Li2HgSnSe4 (I-42m, No. 121)
functional: r2SCAN+rVV10, without spin-orbit coupling, over all directions
conduction-band effective mass: 0.17 m₀

BiCuO2 (P2_1/m, No. 11)
functional: HSE06 with spin-orbit coupling where it matters
conduction-band effective mass: 0.50 m₀

Mg3Hg2Se5 (I-4m2, No. 119)
functional: r²SCAN
conduction-band effective mass: 0.17 m₀

alpha-Sr3(PO4)2
functional: r2SCAN, without spin-orbit coupling, over all directions
conduction-band effective mass: 0.47 m₀

ZnGaPS (R3m, No. 160)
functional: HSE06 with spin-orbit coupling where it matters, over all directions
conduction-band effective mass: 0.36 m₀

CaRh2O4 (Pnma, No. 62)
functional: r2SCAN+rVV10, without spin-orbit coupling, over all directions
conduction-band effective mass: 1.12 m₀

Ca4Ta2O9 (P-3c1, No. 165)
functional: r²SCAN
conduction-band effective mass: 5.40 m₀

Zn3BeSe4 (P-43m, No. 215)
functional: r²SCAN
conduction-band effective mass: 0.17 m₀

InGeSe (R-3m, No. 166), carriers: electrons
functional: HSE06 with spin-orbit coupling where it matters, over all directions
conduction-band effective mass: 0.08 m₀

ZnIn2SnP4 (I-4, No. 82)
functional: HSE06 with spin-orbit coupling where it matters, over all directions
conduction-band effective mass: 0.11 m₀

ZnInON (Pca2_1, No. 29), carriers: electrons
functional: HSE06 with spin-orbit coupling where it matters, over all directions
conduction-band effective mass: 0.15 m₀

Ga2Te3 (Cc, No. 9)
functional: HSE06 with spin-orbit coupling where it matters, over all directions
conduction-band effective mass: 0.33 m₀
experiment: Ga2Te3 (α, cubic, F-43m): electron mass 0.39 m_e

K2TiHF7 (P21/m)
functional: r2SCAN+U+rVV10, without spin-orbit coupling, over all directions
remark: or more
conduction-band effective mass: 50.00 m₀

Sr2OI2 (Ibam, No. 72)
functional: r2SCAN+rVV10, without spin-orbit coupling, over all directions
conduction-band effective mass: 0.50 m₀

Ba2OTe (P4/nmm, No. 129)
functional: HSE06 with spin-orbit coupling where it matters, over all directions
conduction-band effective mass: 0.39 m₀

Ca2BeN2 (P2_1/c, No. 14)
functional: r2SCAN, without spin-orbit coupling, over all directions
conduction-band effective mass: 1.20 m₀

Sr2Ag2ZrS5 (C2/m, No. 12)
functional: r2SCAN, without spin-orbit coupling, over all directions
conduction-band effective mass: 0.57 m₀

BaY2O4 (Pnma, No. 62)
functional: r2SCAN+rVV10, without spin-orbit coupling, over all directions
conduction-band effective mass: 0.67 m₀

AuAlTe2 (I-42d)
functional: HSE06 with spin-orbit coupling where it matters, over all directions
conduction-band effective mass: 0.10 m₀

Cu2SiTe3 (Cc, No. 9)
functional: HSE06 with spin-orbit coupling where it matters, over all directions
conduction-band effective mass: 0.39 m₀

Mg2CdO3 (P-3m1, No. 164)
functional: r2SCAN+rVV10, without spin-orbit coupling, over all directions
conduction-band effective mass: 0.34 m₀

BaSiTeO6 (P312, No. 149)
functional: HSE06 with spin-orbit coupling where it matters, over all directions
conduction-band effective mass: 0.55 m₀

SrNb2Sb2O9 (I4/mmm)
functional: r2SCAN, without spin-orbit coupling, over all directions
conduction-band effective mass: 0.55 m₀

MgGa2Se2S2 (R-3m)
functional: r2SCAN+rVV10, without spin-orbit coupling, over all directions
conduction-band effective mass: 0.18 m₀